At the HSE06 level, In on Si's site next to interstitial Cr in diamond cubic Si in Fd-3m (charge +1, spin 2, about Cs symmetry, nucleus: Si with 3 Si at 2.34 to 2.36 Å, 1 In at 2.67 Å and 1 Cr at 2.71 Å, 2.71 Å from the atom with the most spin, mean of 2 alike) (remark: the isotropic part lacks core polarization) shows an eigenvalue of A(²⁹Si) closest to zero of 5.28 MHz, a ²⁹Si principal hyperfine coupling constant (intermediate in magnitude) of 8.58 MHz and a largest-magnitude principal component of A(²⁹Si) of 15.8 MHz.